Computed values

crystal & space group & case & functional & remark & result \\
\hline
InSc$_{2}$Y$_{3}$N$_{6}$ & Cmmm & - & PBEsol & - & hole eff. mass (directional harmonic avg.) 0.412 mₑ \\
Ba$_{2}$SeTe & Pmmn & (010) face, 16.9 Å thick film & SCAN & - & calculated band gap E$_{g}$ 1.97 eV \\
Zn$_{7}$BeTe$_{8}$ & Amm2 & - & MACE-MPA-0 (machine-learned potential) & - & G$_{VRH}$ 21.62 GPa; modulus of elasticity (Hill average) 56.46 GPa; Hill-averaged Poisson ratio 0.306 \\
alpha-Cu$_{2}$BaS$_{2}$ & - & (001) face, 15.3 Å thick film & PBEsol & - & E$_{vac}$ − E$_{VBM}$ 2.85 eV \\
YCuO3 & Pnma & Hf substituting for Y, 1 in 8 & GAM & doubtful: it includes the strain energy of another functional's geometry & substitution energy E$_{sub}$ -1.01 eV \\
Nb7Fe6 & R-3m & (10-11) surface, 8.4 Å film & PBEsol & - & work function 4.19 eV \\
gamma-H$_{4}$NI & - & neutral H-site vacancy, 48-site supercell & rVV10 & - & total spin moment per cell 1 μ_B; largest on-site spin moment 0.331 μ_B \\
A15 SnNb$_{3}$ & Pm$\bar{3}$n & Pt-on-Sn substitution, 1 out of 8 & PBEsol & - & substitution energy E$_{sub}$ -0.70 eV \\